DFT results

Calculations on Pb replacing Mo (Pb$_\text{Mo}$) (next to 8 Mo) in W$_3$Mo$_5$ in Im$\bar{3}$m, cubic (1-in-20 replacement) with r2SCAN+rVV10 yield a substitution energy of 2.17 eV.
With SevenNet-l3i5 (machine-learned potential), we obtain for Cd substituting for Ag in AgS2 in Fmmm (1 in 10) (remark: doubtful: it includes the strain energy of another functional's geometry) a substitution energy of -0.65 eV.